Computed values

| crystal | system | method | remark | result |
|---|---|---|---|---|
| an As dangling bond (backed by two Ga and one In) near the interface of Al2O3 on In0.5Ga0.5As(110) | 1.1 Å into the In0.5Ga0.5As from interface 2, the lower (110) face of In0.5Ga0.5As against Al2O3, total charge 0, reaction: As-H + H2O → As-OH + H2 | DFT (r2SCAN) | one path at one site in one model; an end point may not be fully relaxed; the path dips below its start; not checked against measurements | initial-state energy EIS referenced to the isolated neutral passivated dangling bond and H2O(g) -0.27 eV |
| unsaturated bond on a Si atom bonded to three O atoms, close to the interface of SiO2 on Si0.5Ge0.5(001) strained to match Si | 3.6 Å into the amorphous SiO2 from interface 2, total charge 0, reaction: Si-H + H2O → Si-OH + H2 | r2SCAN+rVV10 | one path at one site in one model; an end point may not be fully relaxed; not checked against measurements | initial-state energy EIS referenced to the isolated neutral passivated dangling bond and H2O(g) -0.47 eV; energy at the top of the reaction barrier, taking the isolated uncharged passivated site plus H2O in vacuum as zero 1.03 eV |
| Si DB with Si_2O backbonding near the HfSiO4/Si(001) interface | 0.6 Å into the Si from interface 2, the lower (001) face of Si against HfSiO4, total charge 0, reaction: Si-Cl + H2O → Si-OH + HCl | hybrid DFT (HSE06) | one path at one site in one model; the molecule starts bonded to another atom; not checked against measurements | initial-state energy EIS referenced to the isolated neutral passivated dangling bond and H2O(g) -0.67 eV |